Task: estimate the r2SCAN + T-matrix and Boltzmann transport result for carbon replacing selenium in sphalerite ZnSe (defect charge -2, carrier-phonon scattering not included) (remark: this method missed its lab check on dopants that give free carriers; the defect's scattering is probably a little low).
Answer: lattice thermal conductivity at 300 K (1e17 defects/cm³) 18.2 W/(m K), lattice thermal conductivity at 300 K (1e18 defects/cm³) 18.1 W/(m K), lattice thermal conductivity at 300 K (1e19 defects/cm³) 17.4 W/(m K), lattice thermal conductivity at 300 K (1e20 defects/cm³) 13.9 W/(m K) and lattice thermal conductivity at 300 K (1e21 defects/cm³) 7.43 W/(m K)